DFT results

At the AM05 level, a neutral titanium antisite on the gallium site (Ti_Ga) in CGaTi3 in Cmmm (calculated in a cell of 30 atoms) shows a N(E) within ~0.4 eV of E_F of 0.721 states/eV per atom.

At the r²SCAN+rVV10 level, CdMgTe3Zn in Imm2 shows an E_form of -0.67 eV/atom.

According to r²SCAN, a neutral aluminum-site vacancy (V_Al) (site 1 of 3) in Al3GaIn2P6 in Pm (24-atom simulation cell, with respect to the elemental phases) has a formation energy E_f of 5.16 eV.

According to v2-sregTM, oxygen incorporated on the nitrogen sublattice (O_N) (site 3 of 8) in Al4InN8Sc3 in Pm (doped with 4.17% oxygen) has a net magnetic moment of the simulation cell (spin only) of 0.902 μB and a largest local spin magnetic moment μ_spin of 0.216 μB.